Task: estimate the SCAN0 result for ZrGe2N4 in R3m.
Answer: computed largest gap near EF 2.876 eV and computed ε(lowest unoccupied) − ε(highest occupied) 2.876 eV

Q: What does r2SCAN+rVV10 give for a Ge_Sb center in Ca2MnSbO6 in C2/m (on 1 of 4 sublattice sites) (remark: not the ground state)?
A: The computed largest gap near EF is 1.034 eV and the computed ε(lowest unoccupied) − ε(highest occupied) is 0.000 eV.

Q: What does DFT-HSE06 give for a neutral N vacancy (next to 2 Ga and 2 In) in In2GaN3 in C2221 (24-atom cell)?
A: The computed largest gap near EF is 1.509 eV and the computed ε(lowest unoccupied) − ε(highest occupied) is 0.000 eV.

Q: What does DSH give for Te substituting for Se in Zr2S3Se in C2/m (1 in 6)?
A: The computed largest gap near EF is 1.399 eV and the computed ε(lowest unoccupied) − ε(highest occupied) is 1.399 eV.

Q: What does RS-DDH give for a Se_Zn center in chalcopyrite ZnSiAs2 in I-42d (on 1 of 10 sublattice sites)?
A: The computed largest gap near EF is 1.437 eV and the computed ε(lowest unoccupied) − ε(highest occupied) is 1.437 eV.
Experimentally, undoped ZnSiAs2 (chalcopyrite, I-42d) has a band gap of 1.7 eV (300 K, direct).

Task: estimate the DD-r2SCANH result for ordered Mg0.1Cd0.1Zn0.8Te in P1.
Answer: computed largest gap near EF 2.298 eV and computed ε(lowest unoccupied) − ε(highest occupied) 2.298 eV

Q: What does DFT-HSE06 give for a V_Rb^× center in ordered RbMg0.5Zn0.5F3 in P4/mmm (supercell of 30 atoms)?
A: The computed largest gap near EF is 7.186 eV, the computed ε(lowest unoccupied) − ε(highest occupied) is 0.105 eV, the total spin magnetic moment of the cell is 1 Bohr magnetons and the largest local magnetic moment (spin contribution) is 0.177 Bohr magnetons.

Task: estimate the EV93 result for Sc2InN3 in P4/mmm.
Answer: computed largest gap near EF 0.528 eV and computed ε(lowest unoccupied) − ε(highest occupied) 0.528 eV

Q: What does evGW@r2SCAN give for MgIn2Se4 in Fd-3m?
A: The computed largest gap near EF is 1.681 eV and the computed ε(lowest unoccupied) − ε(highest occupied) is 1.681 eV.

Q: What does r2SCAN0 give for an O_i^× center in Rb4IrO4 in C2/m (supercell of 36 atoms) (remark: doubtful)?
A: The computed largest gap near EF is 2.742 eV.

Task: estimate the DFT-HSE06 result for an Al_Be center in K2SrBe2F8 in R-3m (on 1 of 8 sublattice sites).
Answer: computed largest gap near EF 8.753 eV and computed ε(lowest unoccupied) − ε(highest occupied) 0.000 eV

Task: estimate the DFT-HSE06 result for HgGa2Se3Te in P1.
Answer: computed largest gap near EF 1.623 eV and computed ε(lowest unoccupied) − ε(highest occupied) 1.623 eV

Q: What does DFT-HSE06 give for NaY2AgSe4 in P2/m?
A: The computed largest gap near EF is 2.538 eV and the computed ε(lowest unoccupied) − ε(highest occupied) is 2.538 eV.

Task: estimate the DFT-HSE06 result for Zn substituting for Hg in HgCN2 in P21/c (25% Zn).
Answer: computed largest gap near EF 2.974 eV and computed ε(lowest unoccupied) − ε(highest occupied) 2.974 eV

Q: What does DFT-HSE06 give for a V_Te^× center (site 5 of 7) in ordered GeSb2S0.5Te3.5 in Cm (supercell of 42 atoms)?
A: The computed largest gap near EF is 0.325 eV and the computed ε(lowest unoccupied) − ε(highest occupied) is 0.325 eV.

Task: estimate the CAM-B3LYP result for ordered Cd0.75Zn0.25Te in Pm.
Answer: computed largest gap near EF 4.108 eV and computed ε(lowest unoccupied) − ε(highest occupied) 4.108 eV